Simulation summary

| Formula | Symmetry | Case | Theory | Remark | Mode-averaged phonon-defect scattering rate at ν = 1.5 THz [ns⁻¹] | Mode-averaged phonon-defect scattering rate at ν = 2 THz [ns⁻¹] | Mode-averaged phonon-defect scattering rate at ν = 3 THz [ns⁻¹] | Mode-averaged phonon-defect scattering rate at ν = 4 THz [ns⁻¹] | Mode-averaged phonon-defect scattering rate at ν = 6 THz [ns⁻¹] |
|---|---|---|---|---|---|---|---|---|---|
| beta-Ga2O3 | C2/m | interstitial Ni, charge +2, 2 unpaired electrons, no free-carrier scattering, 1e20 defects/cm³ | PBEsol (partly with r2SCAN force constants) + T-matrix and Boltzmann transport | the same calculation in r2SCAN missed its lab check on dopants that give free carriers; the defect's scattering is probably a little low; leaves out scattering by the defect's spin or reorientation | 5.6 | 30 | 110 | 130 | 160 |